First-principles data

Sc2Ti2Ge2N(100) (I4/mmm, #139), 6.0 Å thick film by HSE (remark: doubtful: it includes the strain energy of another functional's geometry) → surface energy per unit area 1.7 J/m^2
Nb3MoAl2C2 (P3m1), (11-20) surface, 6.1 Å film by GGA-PBEsol → surface energy per unit area 2.9 J/m^2
Sc6IrSb2(10-10) (P-62m, #189), 13.2 Å thick film by rMS-RPBEl (remark: doubtful: it includes the strain energy of another functional's geometry) → surface energy per unit area 1.0 J/m^2
ThIrSi3(100) (I4mm, #107), 4.2 Å thick film by GGA-PBEsol → surface energy per unit area 1.6 J/m^2
Nb2C(10-10) (P-3m1, #164), 8.1 Å thick film by LDA (remark: doubtful: it includes the strain energy of another functional's geometry) → surface energy per unit area 3.4 J/m^2
ZrPtZn2(110) (F-43m, #216), 6.7 Å thick film by r2SCAN+SOC → surface energy per unit area 1.5 J/m^2
MgYScAl(110) (F-43m, #216), 7.5 Å thick film by HSE (remark: doubtful: it includes the strain energy of another functional's geometry) → surface energy per unit area 1.2 J/m^2
Ir3Co (Imm2), (100) surface, 4.0 Å film by MACE-MPA-0 (machine-learned potential) → surface energy per unit area 2.6 J/m^2
Au5Cu3 (P4/mmm), (110) surface, 4.0 Å film by HSE (remark: doubtful: it includes the strain energy of another functional's geometry) → surface energy per unit area 1.1 J/m^2
V8Ru(101) (I4/mmm, #139), 5.6 Å thick film by BLYP (remark: doubtful: it includes the strain energy of another functional's geometry) → surface energy per unit area 2.3 J/m^2
Mg3SSe2(010) (Cc, #9), 18.6 Å thick film by LDA (remark: doubtful: it includes the strain energy of another functional's geometry) → surface energy per unit area 0.7 J/m^2
Ba2MgAs2(100) (Cmc21, #36), 6.8 Å thick film by GGA-PBEsol → surface energy per unit area 0.9 J/m^2